Compound; Symmetry; System; Theory; Remark; Result
amorphous Ta₄₀W₃₅Si₂₅ with one added Nb atom; -; optimized from starting points in the largest free-volume pockets, avg. over sites; DFT (r2SCAN); a learned potential made the glass; "Bader charge of Nb at the saddle point of the lowest-barrier hop 0.47 e; V_Bader(Nb) at the lowest-barrier saddle point 15.4 Å3; Nb magnetic moment at the saddle point of the easiest hop 0 μB; Nb nearest-neighbor distance in the transition state of the easiest hop 2.52 Å"
titanium carbide; Fm3̄m, No. 225; niobium interstitial migration; DFT (r2SCAN); -; "Bader charge of Nb in the lowest-energy configuration 1.96 e; magnetic moment of Nb in the lowest-energy state 0 μB; relaxation volume in the lowest-energy state 25.2 Å3; minimum Nb-C distance in the ground state 2.15 Å"
amorphous Ru₅₀Ti₅₀ with one added Nb atom; -; optimized from starting points in the largest free-volume pockets, avg. over sites; DFT (r2SCAN); a learned potential made the glass; "Bader charge of Nb at the saddle point of the lowest-barrier hop 0.70 e; V_Bader(Nb) at the lowest-barrier saddle point 16.0 Å3; Nb magnetic moment at the saddle point of the easiest hop 0 μB; Nb nearest-neighbor distance in the transition state of the easiest hop 2.46 Å"
m-zirconia; -; substitutional niobium impurity at the zirconium site next to a substitutional germanium impurity at the zirconium site (Nb_Zr–Ge_Zr), charge +1, atom: Nb with 7 O at 1.92 to 2.32 Å, part of the defect; DFT (r2SCAN); -; ground-state partial charge on niobium from Bader analysis 2.83 e
monoclinic HfO2; P21/c; Nb on Hf's site next to interstitial N, charge 0, on the O site with 3 Hf at 2.04 to 2.14 Å, atom: Nb with 7 O at 1.98 to 2.31 Å and 1 N at 2.02 Å, part of the defect; DFT (r2SCAN); -; ground-state partial charge on niobium from Bader analysis 2.73 e
2H-molybdenum disulfide; P6₃/mmc, No. 194; substitutional oxygen impurity at the sulfur site next to a substitutional niobium impurity at the molybdenum site (O_S–Nb_Mo), 2H polytype, at the measured lattice, charge -1, atom: Nb with 1 O at 2.08 Å and 5 S at 2.44 to 2.45 Å, part of the defect; DFT (r2SCAN); -; ground-state partial charge on niobium from Bader analysis 1.75 e
amorphous W₃₉Si₂₃N₃₈ with one W atom replaced by Nb; -; arithmetic mean over sites; DFT (r2SCAN); a learned potential made the glass; "net Bader charge of Nb 1.34 e; V_Bader(Nb) 13.2 Å3; on-site magnetic moment of Nb 0 μB; separation of the niobium atom from its closest neighbor 2.10 Å"
dimolybdenum carbide; Pbcn, No. 60; niobium interstitial migration, b > c > a; DFT (r2SCAN); -; "Bader charge of Nb in the lowest-energy configuration 1.35 e; magnetic moment of Nb in the lowest-energy state 0 μB; relaxation volume in the lowest-energy state 18.6 Å3; minimum Nb-C distance in the ground state 2.12 Å"
rhenium; P6₃/mmc, No. 194; vacancy-mediated migration of niobium, substituting for Re, as a complex with a vacant Re site; DFT (r2SCAN); -; "q_Bader(Nb) at the transition state 1.14 e; magnetic moment of Nb at the transition state 0 μB; V_rel (saddle point) 0.2 Å3; minimum Nb-Re distance at the transition state 2.70 Å"